DFT results

According to HSE06, KH<sub>2</sub>N (No. 11) has a calculated band gap of 3.73 eV.